pristine MgO (100) facet, W atom (bonded to 4 N, and to O of the surface) of intact adsorbed W(NtBu)2(NMe2)2, adsorbed at a surface density of 0.57 × 10¹⁴ per cm² by r2SCAN on r2SCAN+rVV10 geometries → Bader charge of W (ground state) 2.47 e, Bader charge of W (with the core hole, counting its charge) 2.20 e, adsorbate's gain of Bader electrons with the core hole (which overstates the charge transfer) 0.23
molybdenum (No. 229), cleavage through a sheet of W on Mo sites in the (100) plane, W at the cleaved surface after relaxation, W areal density 2.52 nm⁻², i.e. 1 per 4 in-plane primitive cells, uncharged cell, interlayer spacing 1.58 Å at the cut by r2SCAN (remark: r2SCAN probably overstates the clean faces' magnetism) → Bader charge of W -0.23 e, shortest W-Mo distance 2.473 Å, height of W above the outermost host atom -0.03 Å